formula; symmetry; case; functional; remark; result
AlRh; Pm-3m; free-standing 3.13 nm thick (100) film, 21 atomic planes, top and bottom surfaces terminated by aluminum; DFT (r2SCAN); "this method missed its lab check on elements' work functions; magnetic here, unlike the bulk, perhaps spuriously"; work function 4.04 eV
an adlayer of atomic O on Mo/N-terminated β-Mo2N(001); -; 1.08 nm² cell; rev-vdW-DF2; -; "work function of the adsorbate-covered surface at 14.8 per nm² 6.82 eV; Bader net charge per adsorbed species (mean) at 14.8/nm² -0.85 e; work function of the adsorbate-covered surface at 16.7 per nm² 7.18 eV; Bader net charge per adsorbed species (mean) at 16.7/nm² -0.82 e"
Br adsorbed on clean Ag(100), coverage 3.0 nm⁻²; -; 1.33 nm² surface cell; rev-vdW-DF2//r2SCAN+rVV10; r2SCAN+rVV10 missed its lab check on level shifts; "work function Φ 5.17 eV; work-function difference, modified minus unmodified surface 0.64 eV"
C5H5 adsorbate layer on the ruthenium (10-15) surface; -; surface cell area 1.35 nm²; rev-vdW-DF2; -; "work function of the adsorbate-covered surface at 3.0 per nm² 3.73 eV; Bader net charge per adsorbed species (mean) at 3.0/nm² -0.43 e; work function of the adsorbate-covered surface at 4.4 per nm² 3.82 eV; Bader net charge per adsorbed species (mean) at 4.4/nm² -0.52 e"
I overlayer of adatoms on Si-terminated NiSi2(111); -; surface cell area 1.15 nm²; rev-vdW-DF2; -; "work function of the adsorbate-covered surface at 0.9 per nm² 4.91 eV; Bader net charge per adsorbed species (mean) at 0.9/nm² -0.43 e; work function of the adsorbate-covered surface at 1.7 per nm² 5.06 eV; Bader net charge per adsorbed species (mean) at 1.7/nm² -0.43 e; work function of the adsorbate-covered surface at 2.6 per nm² 5.20 eV; Bader net charge per adsorbed species (mean) at 2.6/nm² -0.42 e"
O adsorbed on clean Cu(111), coverage 13.7 nm⁻²; -; 0.66 nm² surface cell; rev-vdW-DF2//r2SCAN+rVV10; "a rebuilt layer, which a real surface needn't reach; r2SCAN+rVV10 missed its lab check on level shifts"; "work function Φ 5.41 eV; work-function difference, modified minus unmodified surface 0.35 eV"
cubic-phase TaN (100) surface, bare before adsorption, with 5.2 × 10¹⁴ F atoms/cm² adsorbed; -; 0.77 nm² surface cell; rev-vdW-DF2//r2SCAN+rVV10; "r2SCAN+rVV10's magnetism here may be an artefact; the starting surface has a lower form"; "work function Φ 5.66 eV; work-function difference, modified minus unmodified surface 2.14 eV"
BH adlayer on the Mo(110) surface; -; surface cell area 1.12 nm²; rev-vdW-DF2; -; "work function of the adsorbate-covered surface at 10.7 per nm² 5.40 eV; Bader net charge per adsorbed species (mean) at 10.7/nm² -0.36 e; work function of the adsorbate-covered surface at 14.3 per nm² 5.25 eV; Bader net charge per adsorbed species (mean) at 14.3/nm² -0.35 e; work function of the adsorbate-covered surface at 16.9 per nm² 5.17 eV; Bader net charge per adsorbed species (mean) at 16.9/nm² -0.30 e"
Pt (111), bare; -; full inhibitor layer of 3-hexyne (bound by hexyne → C6H9* + ½ H2), inhibitor coverage 3.0 nm⁻² (molecules), 1.67 nm² cell; r2SCAN+rVV10; -; work function Φ 3.57 eV
pseudomorphic W on bare TiN(100); -; 1 monolayer; r2SCAN+rVV10; -; "work function Φ 4.84 eV; minimum first-layer–substrate N distance 2.00 Å; mean Bader charge per first-layer atom 0.09 e; magnitude of the topmost atomic layer's Hirshfeld magnetic moment per atom (spin only) 0.00 μB; d-band center (ε_d) of the topmost layer relative to E_F 0.02 eV"
Si-terminated ZrSi2(021) surface with an adsorbed CN layer (lattice constants c < a < b); -; surface cell area 0.92 nm²; rev-vdW-DF2; "the surface itself rearranges; may be far too high, as forms that rebuild the surface were set aside"; "work function of the adsorbate-covered surface at 15.3 per nm² 7.08 eV; Bader net charge per adsorbed species (mean) at 15.3/nm² -1.82 e"
MoP; P-6m2; free-standing 0.48 nm thick (0001) film, 3 atomic planes, top and bottom surfaces terminated by molybdenum; RPBE on rescaled r2SCAN geometries; this method missed its lab check on elements' work functions; work function 4.19 eV
MoSi2; I4/mmm; free-standing 0.91 nm thick (110) film, 4-atomic-layer-thick film; DFT (r2SCAN); this method missed its lab check on elements' work functions; work function 4.13 eV
TiN(111), with a full layer of O in the places of the next N, after adsorbing 12.9 Cl per nm²; -; 0.93 nm² cell; r2SCAN+rVV10; a rebuilt layer, which a real surface needn't reach; "work function Φ 6.95 eV; work-function difference, modified minus unmodified surface 1.32 eV"
C2H4 adlayer on the Ir(211) surface; -; surface cell area 1.09 nm²; rev-vdW-DF2; -; "work function of the adsorbate-covered surface at 0.9 per nm² 5.13 eV; Bader net charge per adsorbed species (mean) at 0.9/nm² -0.10 e; work function of the adsorbate-covered surface at 1.8 per nm² 4.82 eV; Bader net charge per adsorbed species (mean) at 1.8/nm² -0.12 e; work function of the adsorbate-covered surface at 2.7 per nm² 4.57 eV; Bader net charge per adsorbed species (mean) at 2.7/nm² -0.14 e"
lone nickel (Ni) atom on free-standing pristine graphene, lattice stretched 2% in both in-plane directions; -; adsorption geometry, 72-atom sheet under periodic boundary conditions; r2SCAN+rVV10; -; electron work function at the surface on the atom's side 4.06 eV
SiF on CoSi(100) with mixed Co/Si termination; -; surface cell area 1.17 nm²; rev-vdW-DF2; -; "work function of the adsorbate-covered surface at 11.9 per nm² 6.66 eV; Bader net charge per adsorbed species (mean) at 11.9/nm² 0.15 e; work function of the adsorbate-covered surface at 12.8 per nm² 6.70 eV; Bader net charge per adsorbed species (mean) at 12.8/nm² 0.14 e; work function of the adsorbate-covered surface at 15.4 per nm² 6.84 eV; Bader net charge per adsorbed species (mean) at 15.4/nm² 0.12 e"
AlIr; Pm-3m; free-standing 1.06 nm thick (110) film, 5 layers of atoms, upper face decorated with ordered oxygen adatoms at an areal density of 7.9 nm⁻²; RPBE on rescaled r2SCAN geometries; this method missed its lab check on elements' work functions; work function Φ averaged over both faces 5.28 eV
adsorbed CH layer on the Si-terminated (210) surface of HfSi (lattice constants b < c < a); -; surface cell area 1.07 nm²; rev-vdW-DF2; -; "work function of the adsorbate-covered surface at 11.2 per nm² 4.16 eV; Bader net charge per adsorbed species (mean) at 11.2/nm² -1.68 e"
Nb; Im-3m; free-standing 1.15 nm thick (111) film, 12 atomic layers; DFT (r2SCAN); "this method missed its lab check on elements' work functions; magnetic here, unlike the bulk, perhaps spuriously"; work function 3.85 eV
atomic W adlayer on Si-terminated tetragonal WSi2(112); -; surface cell area 1.24 nm²; rev-vdW-DF2; at best metastable in rev-vdW-DF2; "work function of the adsorbate-covered surface at 18.5 per nm² 4.53 eV; Bader net charge per adsorbed species (mean) at 18.5/nm² 0.03 e"
single Na atom on free-standing graphene with a six-atom vacancy (one ring removed) whose 6 edge atoms are each terminated by one F; -; adsorption geometry, 72-atom sheet under periodic boundary conditions; r2SCAN+rVV10; -; electron work function at the surface on the atom's side 3.24 eV
SiH3/ScSi(010) adlayer (Sc/Si-terminated substrate, cell axes c < a < b); -; surface cell area 1.16 nm²; rev-vdW-DF2; at best metastable in rev-vdW-DF2; "work function of the adsorbate-covered surface at 8.6 per nm² 4.65 eV; Bader net charge per adsorbed species (mean) at 8.6/nm² -0.42 e"
N(CH3)2 adlayer on Si-terminated TiSi2 (C54) (111); -; surface cell area 1.36 nm²; rev-vdW-DF2; "the surface itself rearranges; may be far too high, as forms that rebuild the surface were set aside"; "work function of the adsorbate-covered surface at 8.8 per nm² 3.05 eV; Bader net charge per adsorbed species (mean) at 8.8/nm² -0.79 e"